With GGA-PBEsol, we obtain for In$_6$WO$_{12}$ (No. 148) (-1% uniaxial deformation along [1$\bar{1}$00]) an energy difference ΔE with respect to the unstrained lattice of 0.619 meV/atom and a σ (uniaxial, tension positive) of -1.483 GPa.